Cs2CuMnCl6 (I4/mmm) | r2SCAN+rVV10 | computed bandgap energy 0.00 eV
WTiO<sub>4</sub> (P2<sub>1</sub>) | HSE06 | computed bandgap energy 0.47 eV
K2MgH4 (I4/mmm) | PBEsol+D3(BJ) | computed bandgap energy 3.47 eV
ordered Sn<sub>0.5</sub>Ge<sub>0.5</sub>Te (Cm) | HSE06 | computed bandgap energy 0.32 eV